Calculated properties

* Ni7In3 (C2/m), (010) face, 3.8 Å film: HSE06 hybrid DFT work function φ 4.38 eV
* Co2Pt, slab model of the (110) surface, about 7 Å thick ({100} on the underlying cubic axes), with Ni for the outermost Co: r2SCAN meta-GGA work function φ 4.98 eV
* InAl2GaP3Sb (Pm): r2SCAN meta-GGA bulk elastic modulus 72 GPa
* CsNiBr3 (P63/mmc), (11-20) face, 11.1 Å film: r2SCAN meta-GGA E_surf 0.18 J m⁻²
* Sr2CuGa (R3m): DFT (PBEsol) E_form -0.24 eV per atom
* Ni4GeSi (P4mm), substitutional iron on the nickel site (12-fold site), 1 in 16: r2SCAN meta-GGA a-axis length 3.445 Å, c-axis lattice parameter 5.910 Å, ⟨d⟩ from the doped site to its 12 NNs 2.502 Å, ΔV_atom/V_atom 0.139 %
* BeCN2, slab model of the (100) surface, about 9 Å thick (on the ordered crystal's own axes), with Ge for the outermost C: WC theoretical min. direct gap 1.022 eV
* Y5Pd4In (P4/mmm), (110) face, 7.4 Å film: r2SCAN meta-GGA theoretical Eg 0.00 eV
* Ba5Pd2Bi (Fmmm): r2SCAN meta-GGA density of states within about 0.4 eV of the Fermi energy 0.801 states/eV per atom
* As4Se3SBr4 (Cm): PET-OMat-S+D3(BJ) (machine-learned potential) volume 26.1 Å³/atom
* CuP4 (P21/c), (010) face, 9.7 Å film: r2SCAN+D3(BJ)-ATM work function φ 5.11 eV
* Fe3Pt6Mn2Ni (C2/m): r2SCAN meta-GGA (remark: not the ground state) density of states within about 0.4 eV of the Fermi energy 0.603 states/eV per atom, spin polarization P close to the Fermi level -56.01 %, polycrystalline shear modulus in the Voigt-Reuss-Hill approximation 83.01 GPa, E_Hill 219.3 GPa, highest spin magnetic moment among all atomic sites 4.071 μB, alloy formation enthalpy from the P4/mmm parent compounds FePt2Ni and FePt2Mn 11.75 meV atom⁻¹
* TaWMo2 (Immm), (010) face, 9.0 Å film: r2SCAN meta-GGA density of states within about 0.2 eV of the Fermi energy 0.689 states/eV per atom
* Au6Cu5In (P2/m): r2SCAN+rVV10 E_form -0.07 eV per atom
* PdPt2NiGe2 (P3m1), Cu substituting for Pt (next to 4 Ge, 3 Pd and 3 Pt), 1 in 12: DFT (PBEsol) substitution energy E_sub 1.01 eV
* Sr2TiSnO6 (Fm-3m): r2SCAN meta-GGA (remark: doubtful: the cell and its end members may not have kept one structure) alloy formation enthalpy from the Pm-3m parent compounds SrTiO3 and SrSnO3 -1.238 meV atom⁻¹
* LiSn3BiTe5 (R3m): PET-OMAD-S (machine-learned potential) polycrystalline shear modulus in the Voigt-Reuss-Hill approximation 16.85 GPa, E_Hill 43.20 GPa, elastic constant C11 56.48 GPa, elastic constant C12 19.93 GPa, elastic constant C13 25.69 GPa, elastic constant C33 42.99 GPa
* HfZrS2Te2 (Cm): r2SCAN+D3(BJ)-ATM+SOC density of states within about 0.2 eV of the Fermi energy 0.083 states/eV per atom
* Pu3Ga (Pm-3m), (311) face, 6.7 Å film: r2SCAN meta-GGA (remark: not the ground state) density of states within about 0.2 eV of the Fermi energy 1.485 states/eV per atom, spin polarization P close to the Fermi level 57.51 %, highest spin magnetic moment among all atomic sites 5.576 μB
* Ge4Si5C3 (P3m1), neutral Si vacancy (site 4 of 5), 48-atom cell: r2SCAN meta-GGA maximum host-atom displacement 1.833 Å
* LiVTiSe4 (Cm), (010) face, 5.2 Å film: r2SCAN meta-GGA (remark: doubtful: it includes the strain energy of another functional's geometry) E_surf 0.57 J m⁻²
* Fe9Se2S6 (I4/mmm): DFT (PBEsol) E_form -0.43 eV per atom
* ZrVPt6 (P4/mmm): r2SCAN meta-GGA density of states within about 0.4 eV of the Fermi energy 0.583 states/eV per atom, spin polarization P close to the Fermi level 42.28 %, highest spin magnetic moment among all atomic sites 1.792 μB
* Ta2Ru (I4/mmm), (001) surface, 14.5 Å film: r2SCAN meta-GGA density of states within about 0.2 eV of the Fermi energy 1.112 states/eV per atom